DFT results

Calculations on aluminum incorporated on the silicon sublattice paired with the hydrogen interstitial in alpha-quartz silica (q = 0, point group C1) with PBEsol at r²SCAN's lattice yield a H-O bond distance at the defect site of 0.996 Å and a d(H···O) from the defect H to the closest acceptor it faces of 2.096 Å. With RPBE at r²SCAN's lattice, we obtain for calcium incorporated on the aluminum sublattice paired with the hydrogen interstitial in α-alumina (q = 0, point group C1) a H-O bond distance at the defect site of 0.991 Å and a d(H···O) from the defect H to the closest acceptor it faces of 1.799 Å. With RPBE at r²SCAN's lattice, we obtain for calcium incorporated on the zirconium sublattice paired with the hydrogen interstitial in monoclinic zirconia (q = -1, point group C1) a H-O bond distance at the defect site of 0.999 Å and a d(H···O) from the defect H to the closest acceptor it faces of 1.727 Å. Calculations on sulfur incorporated on the oxygen sublattice paired with the hydrogen interstitial in m-hafnium oxide (q = +1, 3-coordinate O site, point group C1) with DFT (r2SCAN) yield a H-O bond distance at the defect site of 0.974 Å, a d(H···O) from the defect H to the closest acceptor it faces of 1.888 Å and a total spin moment m_spin of 0 μB.